First-principles data

Within optB88-vdW on rev-vdW-DF2 geometries, an ordered monolayer of the amine C4H11N (R-NH2 → RNH2*, R = butyl) on Cu(111) (clean surface) (3.64 molecules per nm², 1 per cell) (remark: this kind of calculation missed its lab check; such changes were mostly too negative; noisy by about 0.05 eV) is found to have an overlayer-induced change in work function ΔW of -2.37 eV.